cobalt disilicide (CoSi2) (space group Fm-3m), CaF2-type, under uniaxial tensile stress along [100] by r²SCAN (remark: run without spin, though a magnetic state lies lower at the highest stress; past the first instability in r2SCAN) → length of the most stretched Si–Si bond at 60% tensile strain 4.250 Å, length of the most stretched Si–Si bond at 62.5% tensile strain 4.317 Å, length of the most stretched Si–Si bond at 65% tensile strain 4.383 Å
gallium nitride (GaN) (space group P63mc), indium on the gallium sublattice at a threading edge dislocation with b = 1/3⟨11-20⟩, Burgers vector 1/3⟨11-20⟩, line along [0001], glide plane (1-100), core structure: 5/7 ring, one defect per 10.4 Å of line by r²SCAN → nearest-neighbor distance of In in bulk, q = 0 2.11 Å, q_Löwdin(In), bulk, defect charge 0 0.99 e, V_rel in bulk (charge state 0) 7.5 Å³
freestanding ZrO2 membrane with (100) faces and 6 cation layers, derived from the polar oIII polymorph (Pca2_1), c as the polar axis, adsorbate-free 1×2 supercell of area 51 Å² containing 2 Al_Zr and 1 V_O, dopants in the first cation layer from the surface by r2SCAN+rVV10 (remark: not checked against measurements; the k-mesh can miss a band edge) → depth of the valence band maximum below the vacuum level of the face near the dopants 7.90 eV, ionization energy at the surface far from the dopants 7.37 eV, electron affinity of the surface near the dopants 4.09 eV, electron affinity of the far surface 3.57 eV, calculated energy gap (counting any surface states) 3.8 eV
isolated He⁰–Ar⁰ atom pair, lowest state found, referenced to the free atoms by scalar-relativistic MP2 (remark: the same calculation in r2SCAN missed its lab check on noble gases' repulsion below 80 eV) → interatomic potential at 0.05 Å 7409.5 eV, interatomic potential at 0.07 Å 4743.2 eV, interatomic potential at 0.1 Å 2836.3 eV, interatomic potential at 0.125 Å 2006.2 eV, interatomic potential at 0.15 Å 1492.6 eV, interatomic potential at 0.2 Å 921.1 eV